Calculated properties

SiMe3(OEt) adsorbed on amorphous HfO2 with 6.7 OH per nm², coverage 0.84 per nm², intact / RPBE-D3//r²SCAN+rVV10 (remark: not checked against measurements; one small patch, and a learned potential made the glass) / electronic adsorption energy ΔE_ads, exothermic negative: -1.16 eV
MgCp2 adsorbed on bare NiSi(010), in the setting Pnma, whose b is the shortest axis, coverage 0.89 per nm², intact / rev-vdW-DF2 (remark: not checked against measurements; may include a relaxation of the slab itself; partly dissociated, with a bond stretched by over 18%; the thin slab distorts; the surface is metastable, as it has a lower form; at best metastable, as a reacted form is lower in r2SCAN+rVV10) / electronic adsorption energy ΔE_ads, exothermic negative: -1.53 eV
N2O adsorbed on hydroxylated α-cristobalite SiO2(101) with 4.9 single Si–OH groups per nm², coverage 0.61 per nm², intact / rev-vdW-DF2//r²SCAN+rVV10 (remark: the same calculation in r2SCAN+rVV10 missed its lab check) / electronic adsorption energy ΔE_ads, exothermic negative: -0.22 eV
Mo(C6H6)2 adsorbed on Ru(0001) precovered with 1 ML H in fcc hollows, coverage 0.99 per nm², intact / vdW-DF2 (remark: not checked against measurements) / electronic adsorption energy ΔE_ads, exothermic negative: -0.99 eV
CH2CHCH2-precovered Ir(111) (1.9 CH2CHCH2 per nm²) with adsorbed H2, 1.03 nm² cell / rev-vdW-DF2 (remark: this method missed its lab check on clean surfaces) / adsorbate binding energy (negative = attractive): -0.08 eV / shift in adsorption energy vs. the clean surface (positive if weaker): -0.03 eV
HexSH adsorbed on β-Si3N4(0001) with 6.0 NH2 and 6.0 NH per nm², coverage 0.67 per nm², intact / rev-vdW-DF2//r²SCAN+rVV10 (remark: not checked against measurements) / electronic adsorption energy ΔE_ads, exothermic negative: -0.55 eV
HCl on hydroxylated monoclinic ZrO2(001) with 7.5 bridging OH per nm², coverage 0.93 per nm², intact / rev-vdW-DF2//r²SCAN+rVV10 (remark: not checked against measurements; at best metastable, as a reacted form is lower in r2SCAN+rVV10) / electronic adsorption energy ΔE_ads, exothermic negative: -0.34 eV
Si-terminated MoSi2(10-11) slab (hexagonal bulk structure) with CH3OH adsorbed / RPBE//rev-vdW-DF2 (remark: the same calculation in rev-vdW-DF2 missed its lab check) / adsorbate binding energy (negative = attractive): -0.04 eV / formation energy taking CH4(g), H2O(g) and H2(g) as reference states: 1.25 eV
SiMe4 adsorbed on Si(100)-(2×1), with one F on each dimer atom, coverage 0.85 per nm², intact / rev-vdW-DF2//r²SCAN+rVV10 (remark: not checked against measurements) / electronic adsorption energy ΔE_ads, exothermic negative: -0.25 eV
BHCl2 adsorbate on Cu(111) / optB88-vdW//rev-vdW-DF2 (remark: the same calculation in rev-vdW-DF2 missed its lab check) / adsorbate binding energy (negative = attractive): -0.62 eV / formation energy taking HCl(g), BH3(g) and H2(g) as reference states: -2.41 eV
SiMe2(NMe2)2 adsorbed on TiN(111), with a full layer of O in the places of the next N, coverage 1.08 per nm², intact / r²SCAN+rVV10 (remark: not checked against measurements; an idealized termination; a bond of the surface opens) / electronic adsorption energy ΔE_ads, exothermic negative: -1.53 eV
HCOOH adsorbed on Mo(110) with an Cl precoverage of 8.0 nm⁻², 1.12 nm² cell / rev-vdW-DF2 (remark: this method missed its lab check on clean surfaces) / adsorbate binding energy (negative = attractive): -0.50 eV / shift in adsorption energy vs. the clean surface (positive if weaker): 1.20 eV
SiH3N(CH3)2 adsorbed on Co/Si-terminated CoSi(100) precovered with 1.3 iPr-amd per nm², 1.56 nm² cell, iPr-amd: N,N'-diisopropylacetamidinate / RPBE//rev-vdW-DF2 (remark: the same calculation in rev-vdW-DF2 missed its lab check on clean surfaces; it may split as it lands) / adsorbate binding energy (negative = attractive): 0.67 eV
NO adsorbed on Al/Sc-terminated Al3Sc(111) / RPBE//rev-vdW-DF2 (remark: the same calculation in rev-vdW-DF2 missed its lab check) / adsorbate binding energy (negative = attractive): -2.42 eV / formation energy taking NH3(g), H2O(g) and H2(g) as reference states: 1.67 eV
N2O on freestanding 1L-MoS2, coverage 0.72 per nm², intact / ωB97M-V//r²SCAN+rVV10 (remark: not checked against measurements) / electronic adsorption energy ΔE_ads, exothermic negative: -0.20 eV
adsorption structure of Mo(CO)6 on bare, non-hydroxylated β-Ga2O3(010), coverage 0.73 per nm², intact / rev-vdW-DF2//r²SCAN+rVV10 (remark: not checked against measurements; the surface is metastable, as it has a lower form) / electronic adsorption energy ΔE_ads, exothermic negative: -1.16 eV
AsMe3 adsorbed on hydroxylated α-Al2O3(0001), with 15.3 bridging OH per nm², coverage 0.73 per nm², intact / rev-vdW-DF2//r²SCAN+rVV10 (remark: not checked against measurements) / electronic adsorption energy ΔE_ads, exothermic negative: -0.46 eV
Si2H6 adsorbed on hydroxylated rutile SnO2(110), with 4.7 terminal OH and 4.7 bridging OH per nm², coverage 0.78 per nm², intact / ωB97M-V//r²SCAN+rVV10 (remark: not checked against measurements; depends on the slab's thickness; at best metastable, as a reacted form is lower in r2SCAN+rVV10) / electronic adsorption energy ΔE_ads, exothermic negative: -0.44 eV
HF adsorbed on hydroxylated bixbyite In2O3(111) with 3.4 × 10¹⁴ bridging OH per cm², coverage 0.56 per nm², intact / HSE06-D3//r²SCAN+rVV10 (remark: not checked against measurements; at best metastable, as a reacted form is lower in r2SCAN+rVV10) / electronic adsorption energy ΔE_ads, exothermic negative: -0.96 eV
SiMe2Cl2 adsorbed on bare C54-TiSi2(001), coverage 0.64 per nm², intact / rev-vdW-DF2 (remark: not checked against measurements; the thin slab distorts; the surface is metastable, as it has a lower form; at best metastable, as a reacted form is lower in r2SCAN+rVV10) / electronic adsorption energy ΔE_ads, exothermic negative: -0.86 eV
WOI adsorbed on W(110) / optB88-vdW//rev-vdW-DF2 (remark: the same calculation in rev-vdW-DF2 missed its lab check) / adsorbate binding energy (negative = attractive): -6.82 eV / formation energy taking W(s), HI(g), H2O(g) and H2(g) as the reference states: -3.02 eV
WF6 adsorbed on Co(0001) precovered with 1 ML H in fcc hollows, coverage 1.19 per nm², intact / rev-vdW-DF2 (remark: not checked against measurements) / electronic adsorption energy ΔE_ads, exothermic negative: -0.28 eV
SiCl4 adsorbed on Ge(111), with one Cl on each top Ge atom, coverage 0.80 per nm², intact / r²SCAN+rVV10 (remark: not checked against measurements) / electronic adsorption energy ΔE_ads, exothermic negative: -0.29 eV
chd adsorbed on Al-terminated RuAl(100) precovered with 9.3 Al per nm², 1.07 nm² cell, chd: 1,3-cyclohexadiene / rev-vdW-DF2 (remark: this method missed its lab check on clean surfaces) / adsorbate binding energy (negative = attractive): -1.44 eV / shift in adsorption energy vs. the clean surface (positive if weaker): 0.31 eV
CH3OH adsorbed on N-terminated ε-TaN(10-11) / RPBE//rev-vdW-DF2 (remark: the same calculation in rev-vdW-DF2 missed its lab check) / adsorbate binding energy (negative = attractive): -0.86 eV / formation energy taking CH4(g), H2O(g) and H2(g) as reference states: 0.43 eV
SiH3(NMe2) adsorbed on hydroxylated wurtzite ZnO(0001), with 5.6 bridging OH per nm², coverage 0.92 per nm², intact / rev-vdW-DF2//r²SCAN+rVV10 (remark: not checked against measurements; the slab has an unscreened polarization field; a bond of the surface opens) / electronic adsorption energy ΔE_ads, exothermic negative: -1.49 eV
O2 adsorbed on Ru/Si-terminated CsCl-type RuSi(110) / optB88-vdW//rev-vdW-DF2 (remark: the same calculation in rev-vdW-DF2 missed its lab check) / adsorbate binding energy (negative = attractive): -1.65 eV / E_form using H2O gas and H2 gas as references: 3.12 eV
SiCl2F2 adsorbed on Si-terminated MnP-type RhSi(011) (axes b < a < c) / r²SCAN+rVV10//rev-vdW-DF2 (remark: the same calculation in rev-vdW-DF2 missed its lab check) / adsorbate binding energy (negative = attractive): -0.45 eV / energy of formation from HF(g), SiH4(g), HCl(g) and H2(g): -4.86 eV
surface-bound WO2Cl2 on silicon-terminated tetragonal WSi2(112) / optB88-vdW//rev-vdW-DF2 (remark: the same calculation in rev-vdW-DF2 missed its lab check) / adsorbate binding energy (negative = attractive): -2.98 eV / formation energy taking W(s), HCl(g), H2O(g) and H2(g) as the reference states: -4.13 eV
BH3 adsorbed on Ni(111) / RPBE//rev-vdW-DF2 (remark: the same calculation in rev-vdW-DF2 missed its lab check) / adsorbate binding energy (negative = attractive): -1.65 eV
Ti(OMe)4 adsorbed on bare anatase TiO2(101), coverage 0.86 per nm², intact / ωB97M-V//r²SCAN+rVV10 (remark: not checked against measurements; counts from the monomer, though the vapour can be largely dimers) / electronic adsorption energy ΔE_ads, exothermic negative: -2.68 eV
HF adsorbed on Si0.5Ge0.5(100) with OH on the Si and H on the Ge of each dimer, on alternate sides of the row, coverage 0.82 per nm², intact / rev-vdW-DF2//r²SCAN+rVV10 (remark: not checked against measurements; one random arrangement of the alloy) / electronic adsorption energy ΔE_ads, exothermic negative: -0.67 eV